Simulation summary

[MACE-MPA-0 (machine-learned potential)] PtZrGe in F4̄3m, #216: longitudinal speed of sound in a polycrystal = 4.878 km/s, transverse speed of sound in a polycrystal = 2.357 km/s, elastic Debye temperature = 291.4 K
[DFT (r2SCAN)] HfSiC₂ in P4̄m2, #115, +0.75% (001) biaxial strain (remark: doubtful: the gap is so narrow that the bands may be crossed or inverted): calculated smallest direct gap = 0.039 eV